Computed values

Crystal	Symmetry	System	Functional	Remark	Result
SiMe3(NMe2) adsorbed on amorphous SiO2 with 4.1 F per nm²	-	coverage 0.69 × 10¹⁴ cm⁻², molecular state	RPBE-D3//r2SCAN+rVV10	not checked against measurements; one small patch, and a learned potential made the glass; the surface is metastable, as it has a lower form	adsorption energy (negative if bound) -0.61 eV
isolated slab with 6 metal-atom layers built from bulk P42/nmc HfO2 in the (001) orientation	-	indexed using lattice parameters 3.6, 3.6 and 5.2 Å, applied biaxial strain of +3%, nothing adsorbed, symmetry-restricted geometry	one-shot HSE06 on r2SCAN+rVV10 orbitals and geometries	this method missed its lab check; keeps its phase only while its symmetry is held; the k-mesh can miss a band edge	E_vac − E_VBM(bulk) averaged over both surfaces 8.65 eV
amorphous In-Zn oxide (In:Zn = 1:3)	-	O atom (bonded to 1 In and 2 Zn; to 2 In and 2 Zn without the defect; 2.83 Å from the defect) at an O vacancy (charge +2; the missing O was bonded to 4 Zn; nearest metals Zn at 2.4 Å, Zn at 2.5 Å, Zn at 2.6 Å, Zn at 2.6 Å and Zn at 3.3 Å)	LAK on r2SCAN geometries	such values missed their lab check; a learned potential made the glass; includes a lasting rearrangement of the glass	NQCC C_Q for ¹⁷O 3.20 MHz
reaction Ru(PhEt)(chd)* → Ru(PhEt)* + chd* on Ru(0001)	-	PhEt: ethylbenzene, chd: 1,3-cyclohexadiene	optB88-vdW//rev-vdW-DF2	this method puts whole depositions too far uphill	reaction energy with each species adsorbed separately -2.26 eV
GaN (wurtzite), Ca content 8.33% and Hf content 8.33% of cation sites	-	(0001) film, 0% biaxial strain, one Ga40Ca4Hf4N48 SQS	r2SCAN+rVV10	-	mean in-plane Born effective charge of Ga (plane normal to c) 2.67 e; mean Born dynamical charge of Ga along [0001] or [001] (c axis) 2.79 e; mean in-plane Born effective charge of Ca (plane normal to c) 2.18 e; mean Born dynamical charge of Ca along [0001] or [001] (c axis) 2.38 e; mean in-plane Born effective charge of Hf (plane normal to c) 3.54 e; mean Born dynamical charge of Hf along [0001] or [001] (c axis) 4.16 e
hydroxylated monoclinic ZrO2(-111), with 4.5 bridging OH per nm²	-	reaction O-H* + HfCl4 → O-HfCl3* + HCl at a full inhibitor layer of butylphosphonic acid (bound by BuPO3H2 + OH* → PC4H10O3* + H2O; 4.5 per nm²), 1.33 nm² cell, gas at 10 Pa	transition-state theory on optB88-vdW//r2SCAN+rVV10	not checked against measurements; from a constrained structure, not a true saddle; the final products' energy is unknown; the reference layer relaxed to a lower form; with estimated vibrations	log10 of net reaction events per site per second at 150 °C, disregarding competing reactions -44.9; log10 of net reaction events per site per second at 250 °C, disregarding competing reactions -34.8; log10 of net reaction events per site per second at 350 °C, disregarding competing reactions -29.2
clean TiN (100) facet	-	MoO2Br2 adsorbed on a full inhibitor layer of acetylacetone (enol) (bound by Hacac → C5H7O2* + ½ H2; 3.4 per nm²), 1.78 nm² supercell	transition-state theory on r2SCAN+rVV10	not checked against measurements; its electronic state is in doubt; the adsorbed precursor is ionized, so this holds only at about one per cell; with estimated vibrations	Arrhenius activation energy E_a,des for desorption of the intact molecule, T = 400 °C 1.02 eV; log10(A_des / s⁻¹) for molecular desorption at 400 °C 17.0; log10 k_des (k_des in s⁻¹) for desorption of the intact molecule at 250 °C 7.2; log10 k_des (k_des in s⁻¹) for desorption of the intact molecule at 400 °C 9.4; log10 k_des (k_des in s⁻¹) for desorption of the intact molecule at 550 °C 10.7
Si(100)-(2×1), with one H on each dimer atom, carrying the product of Mo(CO)6 → Mo(CO)5* + CO	-	reaction Mo(CO)5* + H2 → Mo(CO)4(H2)* + CO, 1.18 nm² supercell	ωB97M-V//r2SCAN+rVV10	not checked against measurements; a lower path may exist; the ligand could probably leave far faster unaided	activation barrier relative to the adsorbed state 1.40 eV; E_TS − E(separated reactants) 1.30 eV
BO/Ir(211) adsorption system	-	-	RPBE//rev-vdW-DF2	the same calculation in rev-vdW-DF2 missed its lab check	formation energy relative to BH3(g), H2O(g) and H2(g) -2.00 eV
monoclinic indium gallium zinc oxide InGaZnO4	P2/m, No. 10	Pt-on-Ga substitution, Ga and Zn ordered in rows, charge 0, spin 1/2, about Cs symmetry, nucleus: O with 2 Ga at 1.88 to 2.15 Å and 2 Zn at 1.99 Å, 3.61 Å from the atom with the most spin	r2SCAN on HSE06 geometries	-	net unpaired spin inside the atomic Voronoi polyhedron 0.011 electrons
the Σ7 (21-30)[0001] symmetric tilt grain boundary in hcp Re	-	-	PBEsol + SOC + Landauer transport	the same calculation in r2SCAN missed its lab check	specific resistance (resistance × area) 1.23 fΩ m²; R̄ 54.1 %; Landauer conductance per unit cross-sectional area 0.4385 ×10¹⁵ S/m²
AlHF2* → AlF2* + H* on Al/Rh-terminated RhAl(110)	-	-	rev-vdW-DF2	this method missed its lab check	energy barrier for the surface reaction from the adsorbed initial state 0.03 eV; transition-state level on the energy profile, with the gas-phase reactant as zero -2.60 eV